[PW91] B1 ScN(0 0 1), 13.4 Å slab: calculated energy band gap = 0.00 eV [observed: bulk ScN (Fm-3m): band gap = 0.9 eV]
[r²SCAN] Al5P3As2 (space group R3m): lattice parameter a = 3.926 Å, unit cell dimension c = 48.10 Å